low-density non-crystalline InGaZnO4 (mass density 5.24 g/cm³), O atom (bonded to 3 In and 1 Zn; 3.21 Å from the defect) at an O vacancy (charge 0; the missing O was bonded to 2 In and 1 Zn; nearest metals In at 1.6 Å, In at 1.7 Å, Zn at 2.2 Å, Ga at 3.2 Å and Zn at 3.3 Å)
functional: HSE06 on r2SCAN geometries
remark: such values missed their lab check; a learned potential made the glass
¹⁷O NMR quadrupolar coupling parameter C_Q: 2.36 MHz